Simulation summary

monoclinic AgScSi$_{2}$O$_{6}$ [C2/c] by r2SCAN shifted to the HSE06 gap → threshold energy for direct absorption of 1 per micrometer 5.57 eV, computed onset–gap separation (E$_{onset}$ − E$_{gap}$) 0.83 eV, threshold energy for direct absorption of 10 per micrometer 6.15 eV, direct contribution to the absorption coefficient at 589 nm 0.00 per μm, ideal solar conversion efficiency of a 0.5 micron thick PV cell without phonon-assisted absorption 0.0 %
triclinic rubidium vanadium telluride (Rb$_{2}$VTe$_{3}$) [P$\bar{1}$] by r2SCAN+rVV10 → electron effective mass at 14° from [1$\bar{1}$$\bar{1}$] 2.9 m₀, electron effective mass at 26° from the b axis 3.6 m₀, electron effective mass at 13° from [1$\bar{1}$1] 30 m₀